compound & symmetry & method & result \\
\hline
KSrUCl$_{6}$ & P$\bar{3}$1c, trigonal & r2SCAN+U & magnetic moment on the uranium atom 2.72 μB \\
Ca$_{14}$Si$_{19}$ & R$\bar{3}$c, rhombohedral & r2SCAN meta-GGA & bulk modulus B$_{0}$ 61 GPa \\
HfNbSi$_{2}$As$_{2}$ & P4mm, tetragonal & r2SCAN meta-GGA & avg. Im ε$_{inter}$ for λ from 800 to 2500 nm 19 \\
KHgPS$_{4}$ & P2$_{1}$/m, monoclinic & r2SCAN+rVV10 & average QTAIM atomic volume of K 21.8 Å³; average QTAIM atomic volume of Hg 21.4 Å³; average QTAIM atomic volume of P 9.8 Å³; average QTAIM atomic volume of S 29.6 Å³ \\
PdTiF$_{6}$ & R$\bar{3}$, rhombohedral & r2SCAN meta-GGA & titanium electric field gradient (V$_{zz}$) -0.41 ×10²¹ V/m²; Ti-site field-gradient asymmetry parameter 0.10; magnitude of the Ti quadrupole coupling constant 2.44 MHz; highest nuclear quadrupole resonance frequency of titanium 0.522 MHz; fluorine electric field gradient (V$_{zz}$) 9.47 ×10²¹ V/m²; F-site field-gradient asymmetry parameter 0.24 \\
PbFe$_{3}$(CO$_{3}$)$_{4}$ & C2, monoclinic & r2SCAN+U shifted to the HSE06 gap & principal refractive index at 589 nm (43° from a) 1.72; index of refraction along b at a wavelength of 589 nm 1.95; principal refractive index at 589 nm (axis inclined 23° to c) 1.95 \\
alpha-NaSbS$_{2}$ & - & r2SCAN meta-GGA & electron mass 3° off the a-axis 0.26 m_e; m$_{e}$* along b 0.37 m_e; effective mass of electrons at an angle of 3° to the normal of the ab plane 5.2 m_e \\
ordered TlBr$_{0.8}$Cl$_{0.2}$ & Immm, orthorhombic & r2SCAN+rVV10 shifted to the HSE06 gap & direct absorption edge (α = 1 μm⁻¹) 2.79 eV; calculated absorption onset energy minus bandgap 0.04 eV; direct absorption edge (α = 10 μm⁻¹) 3.79 eV; direct-transition absorption coefficient α(589 nm) 0.00 per μm; theoretical maximum power conversion efficiency of a 0.5 μm thick solar cell from direct absorption 7.0 % \\
ScRhGa$_{4}$ & Cmcm, orthorhombic & r2SCAN meta-GGA & average QTAIM atomic volume of Sc 12.1 Å³; average QTAIM atomic volume of Rh 19.8 Å³; average QTAIM atomic volume of Ga 17.1 Å³ \\
Ca$_{2}$RhIrGe$_{2}$ & Ibam, orthorhombic & r2SCAN meta-GGA & intraband plasma frequency 2.84 eV; root-mean-square Fermi velocity 3.78 ×10⁵ m/s; electrical resistivity times electron MFP 24.7 ×10⁻¹⁶ Ω m²; lowest Drude plasma frequency 2.72 eV; largest principal plasma frequency 2.92 eV; resistivity × MFP along the best axis 23.5 ×10⁻¹⁶ Ω m² \\
Sc$_{4}$TiTa$_{3}$N$_{8}$ & R$\bar{3}$m, rhombohedral & r2SCAN meta-GGA & atomic volume 11 A^3/atom \\
MgRhF6 & R-3 & r2SCAN meta-GGA & second-order elastic constant C$_{11}$ 64.6 GPa; second-order elastic constant C$_{12}$ -4.2 GPa; second-order elastic constant C$_{13}$ 31.0 GPa; second-order elastic constant C$_{33}$ 95.7 GPa; second-order elastic constant C$_{44}$ 50.4 GPa; second-order elastic constant C$_{14}$ -22.6 GPa \\
Mg$_{2}$AgIn & P4/mmm, tetragonal & r2SCAN meta-GGA & atomic volume 20 A^3/atom \\
LaIr$_{2}$B$_{2}$C & I4/mmm, tetragonal & r2SCAN meta-GGA & avg. Im ε$_{inter}$ for λ from 800 to 2500 nm 24 \\
PtCuZnGa & F$\bar{4}$3m, cubic & r2SCAN meta-GGA & avg. Im ε$_{inter}$ for λ from 800 to 2500 nm 13 \\
ScAgZn14 & Amm2 & r2SCAN meta-GGA & scandium 3d occupation number per atom 2.5; mean energy of the filled scandium 3d states measured from the Fermi level -1.67 eV; silver 4d occupation number per atom 9.8; mean energy of the filled silver 4d states measured from the Fermi level -5.48 eV; zinc 3d occupation number per atom 10; mean energy of the filled zinc 3d states measured from the Fermi level -7.77 eV \\
Sc4Ir5In & P4/mmm & r2SCAN meta-GGA & bulk modulus B$_{0}$ 185 GPa \\
La$_{2}$Pt$_{4}$Al$_{3}$Si & P$\bar{4}$m2, tetragonal & r2SCAN meta-GGA & Fermi-level DOS including spin-orbit effects 0.55 per eV per atom; cohesive energy per atom with spin-orbit coupling (SOC) 5.55 eV/atom \\
Cs$_{3}$Pr(PO$_{4}$)$_{2}$ & P$\bar{3}$m1, trigonal & r2SCAN shifted to the HSE06 gap & RI at 589 nm (polarization ⊥ c) 1.69; n (E ∥ c, λ = 589 nm) 1.67 \\
BaSr$_{2}$In$_{2}$O$_{6}$ & I4/mmm, tetragonal & r2SCAN meta-GGA & valence-band separation E$_{v1}$ − E$_{v2}$ 0.01 eV \\
LiEuGdS3 & C2/m & r2SCAN meta-GGA & shortest Li–S distance 2.47 Å; shortest Gd–S distance 2.73 Å; shortest Eu–S distance 2.95 Å \\
V$_{5}$CoRu$_{6}$ & Cmmm, orthorhombic & r2SCAN meta-GGA & mean Bader charge on vanadium atoms 1.14 e; mean Bader charge on cobalt atoms 0.18 e; mean Bader charge on ruthenium atoms -0.98 e \\
La$_{2}$Pd$_{3}$Ge$_{5}$ & Ibam, orthorhombic & r2SCAN meta-GGA & volume-specific absorption cross-section σ$_{abs}$/V of a small sphere in H₂O (400–700 nm) 17 μm²/μm³; volume-specific absorption cross-section σ$_{abs}$/V of a small sphere in H₂O (700–1350 nm) 6.0 μm²/μm³ \\
C$_{8}$H$_{12}$N$_{2}$S$_{4}$ & P2$_{1}$/c, monoclinic & r2SCAN+rVV10 & average QTAIM atomic volume of C 8.4 Å³; average QTAIM atomic volume of H 6.0 Å³; average QTAIM atomic volume of N 15.3 Å³; average QTAIM atomic volume of S 26.0 Å³ \\